Al2O3 (amorphous, bare surface), surface Al atom (bonded to 5 O; 2.4 Å below the adsorbate-free surface's top heavy atom) beside reacted AlMe2Cl (split into C2H6Al (on Al and O) and Cl (on Al)), coverage = 0.90/nm2 by HSE06 ΔSCF on r²SCAN+rVV10 geometries (remark: its lab check passed, but had no case like this; one small patch, and a learned potential made the glass; its calibration, in a metal, may not carry over; other products may be lower) -> Al 2p3/2 core ionization energy (relative to the vacuum level of the surface with no adsorbate, calibrated using one experimental peak) 80.00 eV
clean (10-10) surface of AlN, surface Al atom (bonded to 4 N, and to Al of the adsorbate; 1.0 Å below the adsorbate-free surface's top heavy atom) beside reacted AlMe2Cl (split into CH3AlCl (on Al and N) and CH3 (on Al)), coverage = 1.08/nm2 by PBEsol ΔSCF on r²SCAN+rVV10 geometries (remark: its lab check passed, but had no case like this; its calibration, in a metal, may not carry over; other products may be lower) -> Al 2p3/2 core ionization energy (relative to the vacuum level of the surface with no adsorbate, calibrated using one experimental peak) 77.63 eV
clean (110) surface of RuAl, surface Al atom (bonded to 6 Ru and 4 Al, and to W of the adsorbate; 0.1 Å below the adsorbate-free surface's top heavy atom; one of 2 alike) beside reacted WCl5 (split into Cl3W (on Al and Ru) and 2 × Cl (on Al and Ru)), coverage = 1.00/nm2 by r²SCAN ΔSCF on r²SCAN+rVV10 geometries (remark: its lab check passed, but had no case like this; its calibration, in a metal, may not carry over; other products may be lower) -> Al 2p3/2 BE (vs. E_F, one-point calibration to experiment) 71.91 eV
clean (110) surface of NiAl, surface Al atom (bonded to 6 Ni and 3 Al, and to F of the adsorbate; 0.2 Å above the adsorbate-free surface's top heavy atom; one of 4 alike) beside intact adsorbed MoF6, coverage = 1.08/nm2 by PBEsol ΔSCF on r²SCAN+rVV10 geometries (remark: its lab check passed, but had no case like this; partly dissociated, with a bond stretched by over 18%; its calibration, in a metal, may not carry over) -> Al 2p3/2 BE (vs. E_F, one-point calibration to experiment) 72.87 eV
Al(111) (clean surface), surface Al atom (bonded to 9 Al, and to Ru of the adsorbate; 0.2 Å above the adsorbate-free surface's top heavy atom; one of 3 alike) beside the adsorbed product of the step Ru(dmbd)(CO)3 → Ru(dmbd)(CO)2* + CO* (dmbd = 2,3-dimethylbutadiene), coverage = 0.91/nm2 by RPBE ΔSCF on r²SCAN+rVV10 geometries (remark: its lab check passed, but had no case like this; the product may have lower forms) -> Al 2p3/2 BE (vs. E_F, one-point calibration to experiment) 72.87 eV, ΔE_B(Al 2p3/2) relative to the substrate line 0.23 eV
F-terminated amorphous SiO2 (4.1 F nm⁻²), Al atom (in CH3AlCl; bonded to C and Cl, and to 2 O of the surface) of reacted AlMe2Cl (split into CH3AlCl (on O) and CH3 (on Si)), coverage = 0.69/nm2 by r²SCAN ΔSCF on r²SCAN+rVV10 geometries (remark: its lab check passed, but had no case like this; one small patch, and a learned potential made the glass; the surface is metastable, as it has a lower form; its calibration, in a metal, may not carry over; other products may be lower) -> Al 2p3/2 core ionization energy (relative to the vacuum level of the surface with no adsorbate, calibrated using one experimental peak) 80.41 eV
β-Si3N4 (0001) facet functionalized with NH2 at 6.0/nm² and NH at 6.0/nm², Al atom (in AlCl2; bonded to 2 Cl, and to 3 N of the surface) of the adsorbed product of the step N-H* + AlCl3 → N-AlCl2* + HCl, coverage = 0.67/nm2 by HSE06 ΔSCF on r²SCAN+rVV10 geometries (remark: its lab check passed, but had no case like this; its calibration, in a metal, may not carry over; the product may have lower forms) -> Al 2p3/2 core ionization energy (relative to the vacuum level of the surface with no adsorbate, calibrated using one experimental peak) 78.35 eV
H-covered Si(100)-p(2×1) with all dimers doubly occupied (one H per dimer Si), Al atom (in C6H19AlN3; bonded to 3 N, and to Si of the surface) of reacted Al(NMe2)3 (turned into C6H19AlN3 (with H from the slab, on Si)), coverage = 0.85/nm2 by PBEsol ΔSCF on r²SCAN+rVV10 geometries (remark: its lab check passed, but had no case like this; its calibration, in a metal, may not carry over; other products may be lower) -> Al 2p3/2 core ionization energy (relative to the vacuum level of the surface with no adsorbate, calibrated using one experimental peak) 77.41 eV